Crystal  System  Functional  Remark  ¹⁷O C_Q [MHz]
a-InGaZnO₄ (cooling rate 270 K/ps)  O atom (bonded to 1 In and 2 Ga; to 1 In, 1 Ga and 1 Zn without the defect; 2.35 Å from the defect) at an O vacancy holding two H (charge +2; as one H on metal and a hydroxyl; the missing O was bonded to 2 In and 2 Zn; nearest metals Zn at 1.7 Å, Zn at 1.9 Å, In at 2.9 Å, In at 3.4 Å and Ga at 3.5 Å)  LAK on r2SCAN geometries  such values missed their lab check; a learned potential made the glass; includes a lasting rearrangement of the glass  5.22